{"formula": "TiN(100) (clean surface)", "case": "surface Ti atom (bonded to 5 N, and to F of the adsorbate; level with the adsorbate-free surface's top heavy atom; one of 4 alike) beside intact adsorbed MoF6, adsorbed at a surface density of 0.86 × 10¹⁴ per cm²", "xc": "PBEsol ΔSCF on r2SCAN+rVV10 geometries", "remark": "its lab check passed, but had no case like this; its calibration, in a metal, may not carry over", "Ti 2p3/2 XPS peak position on a Fermi-referenced binding-energy scale calibrated with one measured line [eV]": 454.94}
{"formula": "pristine (001) facet of C54-type TiSi2", "case": "surface Ti atom (bonded to H and 8 Si, and to C and Al of the adsorbate; 0.1 Å above the adsorbate-free surface's top heavy atom) beside intact adsorbed AlMe2(OiPr), adsorbed at a surface density of 0.64 × 10¹⁴ per cm²", "xc": "RPBE ΔSCF on r2SCAN+rVV10 geometries", "remark": "its lab check passed, but had no case like this; the thin slab distorts; the surface is metastable, as it has a lower form; its calibration, in a metal, may not carry over; a bond of the surface opens", "Ti 2p3/2 XPS peak position on a Fermi-referenced binding-energy scale calibrated with one measured line [eV]": 454.02}